crystal & space group & functional & formation energy referenced to the Imm2 phases of Cd$_4$HgTe$_5$ and Cd$_4$HgSe$_5$ [meV/atom] \\
\hline
Cd4HgTe3Se2 & Imm2 & DFT (PBEsol) & 10.73 \\